Computed values

amorphous Hf39La30Ti18Sc13 oxide by r²SCAN+rVV10 (remark: a learned potential made the glass) → ρ 6.772 g cm⁻³, Young's modulus E 118 GPa, mean cation coordination number 6.31, bond length averaged over all bonds 2.210 Å, formation energy -3.70 eV per atom
amorphous Ge$_{0.41}$Te$_{0.25}$S$_{0.21}$Sb$_{0.13}$ by r²SCAN+rVV10 (remark: a learned potential made the glass) → ρ 4.939 g cm⁻³, Young's modulus E 30.7 GPa, average coordination number Z 3.00, bond length averaged over all bonds 2.574 Å, formation energy -0.0207 eV per atom
amorphous Ge$_{0.51}$Nb$_{0.3}$Si$_{0.19}$O$_{2.15}$ by r²SCAN with HSE06's shift (remark: a learned potential made the glass) → calculated Tauc gap 4.88 eV, RI at 633 nm 1.736
amorphous As41Te26Se20S13 by DFT (r2SCAN) (remark: a learned potential made the glass) → static dielectric constant ε$_{0}$ 15.6
amorphous Al$_{0.67}$Si$_{0.33}$O$_{1.67}$ by r²SCAN+rVV10 (remark: a learned potential made the glass) → ρ 2.842 g cm⁻³, Young's modulus E 114 GPa, mean cation coordination number 4.28, bond length averaged over all bonds 1.747 Å, formation energy -3.10 eV per atom
amorphous Ni60Co24B16 by DFT (r2SCAN) (remark: a learned potential made the glass) → ρ 8.532 g cm⁻³, average coordination number Z 12.0, bond length averaged over all bonds 2.402 Å, formation energy 0.0129 eV per atom
amorphous Ge-S-Se (25 at.% S and 25 at.% Se, balance Ge) by r²SCAN with HSE06's shift (remark: a learned potential made the glass) → RI at 1550 nm 3.299
amorphous Si39Ca34Al27 oxide by r²SCAN+rVV10 (remark: a learned potential made the glass) → ρ 2.816 g cm⁻³, Young's modulus E 87.8 GPa, mean cation coordination number 4.80, bond length averaged over all bonds 1.993 Å, formation energy -3.21 eV per atom
amorphous hafnium scandium aluminum oxynitride (Sc/(Hf+Sc+Al) = 0.3, Al/(Hf+Sc+Al) = 0.12, N/(N+O) = 0.43) by DFT (r2SCAN) (remark: a learned potential made the glass) → static dielectric constant ε$_{0}$ 22.1
amorphous Sn55Zn19Si18Al8 oxide by r²SCAN+rVV10 (remark: a learned potential made the glass) → ρ 5.467 g cm⁻³, Young's modulus E 114 GPa, mean cation coordination number 5.14, bond length averaged over all bonds 1.975 Å, formation energy -2.05 eV per atom
amorphous Hf$_{0.41}$Zr$_{0.31}$La$_{0.18}$Sc$_{0.1}$O$_{1.86}$ by DFT (r2SCAN) (remark: a learned potential made the glass) → static dielectric constant ε$_{0}$ 22.6
amorphous C-Si (46 at.% Si, balance C, mass density 2.310 g cm⁻³) by r²SCAN+rVV10 (remark: a learned potential made the glass) → Young's modulus E 192 GPa, bond length averaged over all bonds 1.909 Å, formation energy 0.381 eV per atom, pressure -10 GPa